We ran HSE03 on BaMg3Ga2 (C2/m) and found that its density of states within about 0.4 eV of the Fermi level is 0.413 states/eV per atom. We ran r2SCAN on a neutral tellurium monovacancy (site 1 of 3) in Sc₅SiTe₅ (P1̄) (33 atoms per supercell) and found that its density of states within about 0.4 eV of the Fermi level is 0.458 states/eV per atom. We ran HSE06 on a substitutional vanadium impurity at the chromium site in MgCrPd₆ (Pmmm) (1-in-4 replacement) and found that its density of states within about 0.4 eV of the Fermi level is 0.550 states/eV per atom, its spin polarisation near the Fermi level is -29.28 % and its largest spin moment on one atom is 3.756 μB. We ran r2SCAN+rVV10 on a substitutional lithium impurity at the copper site (site 2 of 3) in CoNi₃Cu₄ (P4mm) (1-in-16 replacement) and found that its density of states within about 0.4 eV of the Fermi level is 0.648 states/eV per atom, its spin polarisation near the Fermi level is -53.41 %, its net spin moment of the cell is 14.6 μB and its largest spin moment on one atom is 1.993 μB. We ran optB88-vdW on neutral lanthanum on the rhodium site in LaRhPF (P4/nmm) (32 atoms per supercell) and found that its density of states within about 0.4 eV of the Fermi level is 0.442 states/eV per atom. When rock-salt GaTe (Fm-3m) is calculated with LDA (remark: doubtful), the density of states within about 0.4 eV of the Fermi level is 0.471 states/eV per atom. We ran HSE06 on Sc₆SiS₅ (C2/m) and found that its density of states within about 0.4 eV of the Fermi level is 0.350 states/eV per atom. We ran BEEF-vdW on CsF2 (I4/mmm) and found that its density of states within about 0.4 eV of the Fermi level is 0.597 states/eV per atom. We ran HISS on a substitutional phosphorus impurity at the tellurium site (site 1 of 2) in ordered HfSe₁.₅Te₀.₅ (P3m1) (1-in-8 replacement) and found that its density of states within about 0.4 eV of the Fermi level is 0.074 states/eV per atom. When a neutral silver monovacancy (site 1 of 2) in MgAg₆Bi (P6̄m2) (24 atoms per supercell) is calculated with HSE06, the density of states within about 0.4 eV of the Fermi level is 0.298 states/eV per atom. When a substitutional zinc impurity at the aluminum site in Ta₂MoAlN₂ (P4/nmm) (1-in-8 replacement) is calculated with PBEsol, the density of states within about 0.4 eV of the Fermi level is 0.305 states/eV per atom. We ran AM05 on Ca3Pd7Ag2 (C2/m) and found that its density of states within about 0.4 eV of the Fermi level is 0.475 states/eV per atom. When a substitutional lead impurity at the arsenic site in a sheet of SnAsTe₃ (1-in-7 replacement) is calculated with HISS (remark: doubtful: the cells may differ in a second way, such as a distortion that only some of them made, so their differences needn't come from the stated change), the density of states within about 0.4 eV of the Fermi level is 0.279 states/eV per atom. When a neutral Sn vacancy (next to 3 Ge and 1 Si) in Sn2GeSi9 (P3m1) (48-atom cell) is calculated with PBEsol, the density of states within about 0.4 eV of the Fermi level is 0.177 states/eV per atom. When a neutral Ca-on-W antisite in CaW2B6 (Immm) (27-atom cell) is calculated with rMS-RPBEl, the density of states within about 0.4 eV of the Fermi level is 0.223 states/eV per atom. When W2Mo2Ir3Pt (Pmm2) is calculated with PBEsol, the density of states within about 0.4 eV of the Fermi level is 0.564 states/eV per atom. We ran rev-vdW-DF2 on a substitutional zinc impurity at the magnesium site (site 5 of 5) in Mg₁₅Y (P6̄m2) (1-in-30 replacement) and found that its density of states within about 0.4 eV of the Fermi level is 0.441 states/eV per atom. We ran PBEsol on a substitutional rhenium impurity at the manganese site in MnFePtNi₅ (Pmmm) (1-in-4 replacement) and found that its density of states within about 0.4 eV of the Fermi level is 0.924 states/eV per atom, its spin polarisation near the Fermi level is -19.10 %, its net spin moment of the cell is 33.83 μB and its largest spin moment on one atom is 3.398 μB. We ran PBEsol on nickel cobalt oxide (Imma) (remark: doubtful) and found that its density of states within about 0.4 eV of the Fermi level is 0.494 states/eV per atom, its spin polarisation near the Fermi level is -63.64 % and its largest spin moment on one atom is 2.222 μB. When a neutral yttrium monovacancy in YCoGe (P4/nmm) (24 atoms per supercell) is calculated with HSE06, the density of states within about 0.4 eV of the Fermi level is 0.345 states/eV per atom. We ran v2-sregTM on a substitutional lead impurity at the hafnium site (site 1 of 3) in Hf₅Zr₂N₇ (I4/mmm) (with 20% lead) and found that its density of states within about 0.4 eV of the Fermi level is 0.246 states/eV per atom. When a neutral Ir-on-Co antisite in ScIrCoB2 (I-4m2) (25-atom cell) is calculated with HSE12s, the density of states within about 0.4 eV of the Fermi level is 0.312 states/eV per atom. When neutral tellurium on the tin site (site 1 of 3) in AuSn₃Te₄ (R3m) (32 atoms per supercell) is calculated with r2SCAN, the density of states within about 0.4 eV of the Fermi level is 0.332 states/eV per atom. When Ti₅VC₂N₄ (Cm) is calculated with mBEEF, the density of states within about 0.4 eV of the Fermi level is 0.377 states/eV per atom. We ran HSE06 on MoRh3Al2 (P4/mmm) and found that its density of states within about 0.4 eV of the Fermi level is 0.251 states/eV per atom. We ran HSE06+D3(BJ) on TaW₂MoSe₈ (Cm) and found that its density of states within about 0.4 eV of the Fermi level is 0.188 states/eV per atom. We ran r2SCAN+SOC on Ag substituting for In (site 1 of 2) in Ti2In5 (P4/mbm) (1 in 20) and found that its density of states within about 0.4 eV of the Fermi level is 0.680 states/eV per atom. We ran optB88-vdW on neutral aluminum on the ruthenium site in RuNi₂Al₃ (P3̄m1) (36 atoms per supercell) and found that its density of states within about 0.4 eV of the Fermi level is 0.462 states/eV per atom. When neutral indium on the copper site in CaCuIn₄ (P2₁/m) (24 atoms per supercell) is calculated with HSE06, the density of states within about 0.4 eV of the Fermi level is 0.286 states/eV per atom. When Ti₆Al₂N (P3̄m1) is calculated with PBEsol, the density of states within about 0.4 eV of the Fermi level is 0.991 states/eV per atom. We ran r2SCAN on BaNiRuGe₂ (I4̄m2) and found that its density of states within about 0.4 eV of the Fermi level is 0.348 states/eV per atom. We ran PBEsol on Cd substituting for Ag in YAgIn5 (P4/mmm) (1 in 4) and found that its density of states within about 0.4 eV of the Fermi level is 0.407 states/eV per atom.